{"compound": "vanadium-doped SnO2 (space group P42/mnm) with 4.17% of the tin substituted (1.1×10²¹ dopant atoms/cm³)", "system": "periodic array of neutral dopants, at the undoped r2SCAN lattice, no spin-orbit coupling", "method": "LAK on r²SCAN geometries", "remark": "not checked against measurements", "mean energy of the third-lowest minority-spin V d level in the conduction band (above the valence band edge) [eV]": 5.15, "bottom of the third-lowest minority-spin V d level in the conduction band (above the valence band edge) [eV]": 4.62, "top of the third-lowest minority-spin V d level in the conduction band (above the valence band edge) [eV]": 5.73, "filling of the third-lowest minority-spin V d level in the conduction band [%]": 0.0, "share on V of the third-lowest minority-spin V d level in the conduction band [%]": 42}